First-principles data

With r2SCAN + harmonic transition-state theory, we obtain for a near-interface oxygen vacancy in the Al2O3/In-terminated InP(001) stack (0.1 Å into the amorphous Al2O3 from interface 1, the upper cation-terminated (001) face of InP against Al2O3, total charge +2, reaction: H in the O vacancy + H on a nearby anion → the vacancy + H2) (remark: one path at one site in one model; the reactants have a lower arrangement; only H's modes are counted; no tunnelling; not checked against measurements) a factor by which the forward reaction is faster with hydrogen than with deuterium at 125 °C of 3.0 and a factor by which the forward reaction is faster with hydrogen than with deuterium at 400 °C of 2.1.
Calculations on an O vacancy near the interface of Al2SiO5 on GaN(0001) (0.8 Å into the amorphous Al2SiO5 from interface 1, the Ga face, (0001), of GaN against Al2SiO5, total charge +2, reaction: H in the O vacancy + H on a nearby anion → the vacancy + H2) with r2SCAN + harmonic transition-state theory (remark: one path at one site in one model; the reactants have a lower arrangement; only H's modes are counted; no tunnelling; not checked against measurements) yield a factor by which the forward reaction is faster with hydrogen than with deuterium at 125 °C of 3.7 and a factor by which the forward reaction is faster with hydrogen than with deuterium at 400 °C of 2.2.
With r2SCAN+rVV10 + harmonic transition-state theory, we obtain for an O DB with two Hf back bonds near the amorphous HfO2/monolayer MoS2 interface (1.4 Å into the amorphous HfO2 from interface 2, total charge 0, reaction: O-H + H′2 → O-H′ + HH′) (remark: one path at one site in one model; only H's modes are counted; no tunnelling; not checked against measurements) a factor by which the forward reaction is faster with hydrogen than with deuterium at 125 °C of 2.8, a factor by which the forward reaction is faster with hydrogen than with deuterium at 400 °C of 2.3, a deuterium kinetic isotope effect (kH/kD) for the backward reaction at 125 °C of 2.6 and a deuterium kinetic isotope effect (kH/kD) for the backward reaction at 400 °C of 2.2.
With r2SCAN + harmonic transition-state theory, we obtain for near-interface regular Si–O bond, a-Al2O3 on a-SiO2 (0.4 Å into the amorphous Al2O3 from interface 1, total charge 0, reaction: Si-O + H2O → Si-OH + H-O) (remark: one path at one site in one model; only H's modes are counted, with one too many at the saddle; no tunnelling; not checked against measurements) a factor by which the forward reaction is faster with hydrogen than with deuterium at 125 °C of 1.1, a factor by which the forward reaction is faster with hydrogen than with deuterium at 400 °C of 1.0, a deuterium kinetic isotope effect (kH/kD) for the backward reaction at 125 °C of 1.0 and a deuterium kinetic isotope effect (kH/kD) for the backward reaction at 400 °C of 1.0.